With r2SCAN, we obtain for a Ga atom (bonded to 4 O; 3.76 Å from the defect) at an O vacancy holding one H (charge -1; as H on metal; the missing O was bonded to 1 Ga and 3 Zn; nearest metals Zn at 1.5 Å, Ga at 1.7 Å, Zn at 2.0 Å, Zn at 2.3 Å and Ga at 3.5 Å) in amorphous In-Ga-Zn-O (In:Ga:Zn = 1:3:6) (remark: such values missed their lab check; a learned potential made the glass; metals trap two of the electrons, and in HSE06 such forms are almost never as stable as charge +1) a ⁷¹Ga quadrupole coupling constant (C_Q) of 19.7 MHz and a quadrupole asymmetry parameter η of 0.42.
With optB88-vdW on rev-vdW-DF2 geometries, we obtain for an ordered monolayer of the carboxylic acid C5H10O2 (R-COOH → RCOO* + H*, R = butyl, H* on a surface anion) on bare w-ZnO(10-10) (coverage 4.47 molecules nm⁻², 3 per surface cell) (remark: this kind of calculation missed its lab check; such changes were mostly too negative) a Φ_coated − Φ_uncoated (step in E_vac at zero band bending) of -0.61 eV.
Calculations on a Ga atom (bonded to 4 O; 3.75 Å from the defect) at interstitial H (charge -1; as a hydroxyl; nearest metals Ga at 2.5 Å, In at 2.7 Å, Ga at 2.7 Å, Ga at 2.9 Å and Ga at 2.9 Å) in amorphous In-Ga oxide (In:Ga = 1:5) with r2SCAN (remark: such values missed their lab check; a learned potential made the glass; metals trap two of the electrons, and in HSE06 such forms are almost never as stable as charge +1) yield a ⁷¹Ga quadrupole coupling constant (C_Q) of -14.9 MHz and a quadrupole asymmetry parameter η of 0.50.
With RPBE + harmonic transition-state theory on rescaled r2SCAN geometries and vibrations, we obtain for Cl_i diffusion in Ta2AlC (P63/mmc, no. 194) (direction of highest diffusivity, in the (001) plane, exposed to Cl2 at 1 bar, treated as a dilute solid solution with no compound precipitation) (remark: not checked against measurements) a log10 permeability in atoms/(m·s) at 100 °C of -46.4, a log10 permeability in atoms/(m·s) at 400 °C of -17.8 and a log10 permeability in atoms/(m·s) at 800 °C of -4.5.